CdI2-type TiBr2 (P-3m1): calculated and measured properties

Formation energy. Calculations give -1.418 eV/atom with HSE06+D3 and -1.107 eV/atom with rev-vdW-DF2. Measurements give -397.5 kJ/mol, or -1.373 eV/atom (formation enthalpy, 298 K), -402 kJ/mol, or -1.389 eV/atom (formation enthalpy, 298.15 K) and -405.4 kJ/mol, or -1.401 eV/atom (formation enthalpy, trigonal, 298 K).

Density. Calculations give 4.71 g/cm³ with rev-vdW-DF2 and 4.55 g/cm³ with HSE06+D3. Measurements give 4.66 g/cm³ (CdI2 type, X-ray diffraction).